Within r²SCAN+rVV10, the reaction GeH4(g) + Cl* → GeH3* + HCl(g) (exchange with a surface group; the two bonds swap partners) at a surface Sn atom next to Ge on Cl-covered Ge(001)-2×1 (2.56 nm² cell) is found to have an interatomic distance of the newly created Ge-Sn bond in the reaction product of 2.61 Å.